Crystal, Case, Method, Remark, Segregation energy relative to the same defect in bulk CoSi2 (negative = favourable) [eV]
diffusion of the Si self-interstitial along the coincidence interface of Si-terminated CoSi2(111) with Ta-terminated WC-type TaN(0001), "7:12 surface unit cells, twist angle 10.9°, in-plane strain in TaN of -2.2% and -2.2%", GGA-PBEsol, "the same calculation in r2SCAN missed its lab check; an idealized interface; may depend on the cell's width; the defect's lowest form includes an antisite, and might come apart", -0.61